Calculated properties

When a nanosheet of Bi2Sb2Se3STe2 (Pm, monoclinic) (1 ML) is calculated with PBE+D3(BJ), the theoretical lowest direct band-gap energy E_dir is 1.280 eV. We ran r²SCAN on a thin (110)-oriented layer of InAs (thickness ≈ 9 Å) and found that its theoretical lowest direct band-gap energy E_dir is 1.181 eV. When the (11-20) surface of AlBAs2 (R3m) (7.4 Å film) is calculated with revPBE+D3(BJ), the theoretical lowest direct band-gap energy E_dir is 1.026 eV. When a sheet of BiSbTe3 (C2/m) (1 layer) is calculated with PBE+D3(BJ), the theoretical lowest direct band-gap energy E_dir is 1.043 eV.